DFT results

Formula & Case & Method & Remark & Binding energy Eb of the molybdenum 3d5/2 level with respect to the Fermi energy after calibration to one experimental line [eV] & Mo 3d5/2 CLS relative to the substrate component [eV] \\
\hline
clean Mo(110) & surface Mo atom (bonded to 10 Mo, and to O of the adsorbate; 0.1 Å above the adsorbate-free surface's top heavy atom; one of 2 alike) beside intact adsorbed butanal, adsorbed at a surface density of 0.89 × 10¹⁴ per cm² & PBEsol ΔSCF on r²SCAN+rVV10 geometries & its lab check passed, but had no case like this & 227.86 & -0.04 \\